According to r²SCAN+rVV10, perovskite LaAlO3 ((111) film at +2% biaxial strain, space group R-3c) (remark: not checked against measurements) has a share of O in the valence band edge of 0.95, a share of La in the conduction band edge of 0.87 and a share of O in the conduction band edge of 0.13.

According to r²SCAN+rVV10, a rutile TiO2 supercell (8 formula units) containing 1 interstitial H plus 1 Al substituting for Ti (lowest arrangement found, (110) film clamped to the lattice of IrO2, space group P1) (remark: not checked against measurements) has a share of O in the valence band edge of 0.99, a share of Ti in the conduction band edge of 0.95 and a share of O in the conduction band edge of 0.05.

At the r²SCAN+rVV10 level, (Sc, Li) co-doped anatase TiO2 (1 Sc_Ti + 1 Li_i in 8 f.u.) (lowest arrangement found, stress-free, space group P1) (remark: not checked against measurements; functionals give different space groups) shows a share of O in the valence band edge of 0.97 and a share of Ti in the conduction band edge of 0.98.

According to r²SCAN+rVV10, perovskite SrTiO3 ((110) film clamped to the lattice of SrIrO3, space group Cc) (remark: not checked against measurements; its symmetry isn't settled) has a share of O in the valence band edge of 0.98 and a share of Ti in the conduction band edge of 0.94.

According to r²SCAN+rVV10, perovskite SrTiO3 with 1 Zr for Ti in 4 formula units ((001) film at -2% biaxial strain, space group P4) (remark: not checked against measurements; for one orientation of the dopants) has a share of O in the valence band edge of 0.97 and a share of Ti in the conduction band edge of 0.96.

At the r²SCAN+rVV10 level, a rutile TiO2 supercell (8 formula units) containing 2 interstitial H plus 1 Mg substituting for Ti (lowest arrangement found, stress-free, space group Cm) (remark: not checked against measurements) shows a share of O in the valence band edge of 0.96, a share of Ti in the conduction band edge of 0.94 and a share of O in the conduction band edge of 0.06.

According to r²SCAN+rVV10, anatase-phase TiO2 in which silicon replaces 1 of the titanium atoms in 8 formula units (stress-free, space group P-42m) (remark: not checked against measurements) has a share of O in the valence band edge of 0.95, a share of Ti in the valence band edge of 0.05 and a share of Ti in the conduction band edge of 0.98.

According to r²SCAN+rVV10, rutile TiO2 ((100) film strained 50% of the way to the lattice of IrO2, space group Pnn2) (remark: not checked against measurements; functionals give different space groups) has a share of O in the valence band edge of 0.99 and a share of Ti in the conduction band edge of 0.96.

At the r²SCAN+rVV10 level, perovskite-type SrHfO3 in which tantalum replaces 1 of the hafnium atoms and nitrogen replaces 1 of the oxygen atoms in 8 formula units (lowest arrangement found, stress-free, space group P1) (remark: not checked against measurements) shows a share of O in the valence band edge of 0.47, a share of N in the valence band edge of 0.38, a share of Ta in the valence band edge of 0.09, a share of Hf in the valence band edge of 0.05, a share of Ta in the conduction band edge of 0.44 and a share of Hf in the conduction band edge of 0.42.

According to r²SCAN+rVV10, RP-phase Ba3Sn2O7 (stress-free, space group I4/mmm) (remark: not checked against measurements) has a share of O in the valence band edge of 0.99, a share of Sn in the conduction band edge of 0.55 and a share of O in the conduction band edge of 0.42.

According to r²SCAN+rVV10, perovskite-structured KNbO3 ((001) film at -3% biaxial strain, space group P4mm) (remark: not checked against measurements) has a share of O in the valence band edge of 1 and a share of Nb in the conduction band edge of 0.95.

According to r²SCAN+rVV10, (Ga, Ta) co-doped SrTiO3 perovskite (1 Ga and 1 Ta on Ti sites per 4 f.u.) (lowest arrangement found, stress-free, space group P4) (remark: not checked against measurements) has a share of O in the valence band edge of 0.97, a share of Ti in the conduction band edge of 0.67 and a share of Ta in the conduction band edge of 0.29.

At the r²SCAN+rVV10 level, defective CaTiO3 (perovskite, 8 f.u. cell, 1 Ti vacancy + 2 O vacancies) (lowest arrangement found, stress-free, space group P1) (remark: not checked against measurements) shows a share of O in the valence band edge of 0.91, a share of Ti in the valence band edge of 0.07, a share of Ti in the conduction band edge of 0.93 and a share of O in the conduction band edge of 0.05.

According to r²SCAN+rVV10, anatase TiO2 with 1 Ce for Ti in 8 formula units (stress-free, space group Cmm2) (remark: not checked against measurements; functionals give different space groups) has a share of O in the valence band edge of 0.94, a share of Ti in the valence band edge of 0.05 and a share of Ce in the conduction band edge of 0.97.

According to r²SCAN+rVV10, perovskite SrSnO3 ((001) film at 0% biaxial strain, space group Pnma) (remark: not checked against measurements) has a share of O in the valence band edge of 0.95, a share of O in the conduction band edge of 0.49 and a share of Sn in the conduction band edge of 0.46.

At the r²SCAN+rVV10 level, rutile TiO2 with 2 In for Ti and 1 O vacancy in 12 formula units (lowest arrangement found, stress-free, space group Pm) (remark: not checked against measurements; the rutile cell can't hold a distortion that may lower it) shows a share of O in the valence band edge of 0.98, a share of Ti in the conduction band edge of 0.86, a share of O in the conduction band edge of 0.09 and a share of In in the conduction band edge of 0.05.

At the r²SCAN+rVV10 level, anatase-phase TiO2 in which zirconium replaces 1 of the titanium atoms in 8 formula units ((101) film at 0% biaxial strain, space group P-42m) (remark: not checked against measurements) shows a share of O in the valence band edge of 0.97 and a share of Ti in the conduction band edge of 0.97.

At the r²SCAN+rVV10 level, perovskite LaErO3 (stress-free, space group Pnma) (remark: not checked against measurements; 4f levels left out) shows a share of O in the valence band edge of 0.85, a share of Er in the valence band edge of 0.10, a share of La in the valence band edge of 0.06, a share of La in the conduction band edge of 0.64 and a share of Er in the conduction band edge of 0.33.

According to r²SCAN+rVV10, anatase TiO2 with 1 Te for Ti in 8 formula units (stress-free, space group Cm) (remark: not checked against measurements) has a share of O in the valence band edge of 0.64, a share of Te in the valence band edge of 0.22, a share of Ti in the valence band edge of 0.13 and a share of Ti in the conduction band edge of 0.98.

At the r²SCAN+rVV10 level, rutile-phase TiO2 with 1 substitutional Sn on the Ti sublattice per 8-formula-unit supercell ((110) film clamped to the lattice of MoO2, space group Cm) (remark: not checked against measurements) shows a share of O in the valence band edge of 0.95, a share of Ti in the conduction band edge of 0.91 and a share of O in the conduction band edge of 0.07.

According to r²SCAN+rVV10, perovskite SrTiO3 ((110) film clamped to the lattice of SrMoO3, space group P1) (remark: not checked against measurements; its symmetry isn't settled) has a share of O in the valence band edge of 0.98, a share of Ti in the conduction band edge of 0.92 and a share of O in the conduction band edge of 0.05.

At the r²SCAN+rVV10 level, the Ruddlesden-Popper phase Sr4Ti3O10 with 4 Ca substituted for Sr in a cell of 2 formula units (lowest arrangement found, stress-free, space group Aea2) (remark: not checked against measurements; the Ruddlesden-Popper cell can't hold tilts that may lower it) shows a share of O in the valence band edge of 0.98 and a share of Ti in the conduction band edge of 0.93.

According to r²SCAN+rVV10, a perovskite (SrTiO3)_4 cell with La occupying 2 of the Sr positions and 1 more left vacant (lowest arrangement found, stress-free, space group Amm2) (remark: not checked against measurements) has a share of O in the valence band edge of 0.97, a share of Ti in the conduction band edge of 0.91 and a share of O in the conduction band edge of 0.06.

At the r²SCAN+rVV10 level, a rutile TiO2 supercell (8 formula units) with 1 Zn and 2 Sb substituting for Ti atoms (lowest arrangement found, stress-free, space group Imm2) (remark: not checked against measurements) shows a share of O in the valence band edge of 0.99, a share of Ti in the conduction band edge of 0.82, a share of O in the conduction band edge of 0.11 and a share of Sb in the conduction band edge of 0.05.